Simulation summary

Crystal & Symmetry & System & experiment & Method & Calculated band gap [eV] \\
\hline
Hg2Zn3Se2Te3 & R3m & (11-20) surface, 6.5 Å film & - & HSE & 1.9 \\
(110) Ti$_{2}$RuRh surface & Fm$\bar{3}$m & thickness t = 4.3 Å & - & r²SCAN & 0.0 \\
Ta$_{2}$Ti$_{4}$SnPb & C2 & - & - & HSE & 0.0 \\
Hf$_{2}$Co$_{2}$In & - & slab model of the (100) surface, ~7 Å thick, indexed on the ordered crystal's axes, outermost Co replaced by Ir & - & HSE & 0.0 \\
(001) pyrite-type RuSe$_{2}$ surface & - & thickness t = 6.0 Å & bulk RuSe2 (Pa-3): band gap = 0.9 eV & HSE06@PBE & 1.3 \\
Hf$_{2}$ZrTiSe$_{8}$ & P2/m & 2D sheet, 2-layer slab & - & HISS+SOC & 0.9 \\
(010) SrGaTaO$_{5}$ surface & C2/c & thickness t = 9.2 Å & - & r²SCAN & 1.8 \\
(010) Li$_{2}$NbO$_{3}$ surface & C2/m & thickness t = 8.8 Å & - & HSE12+SOC & 2.8 \\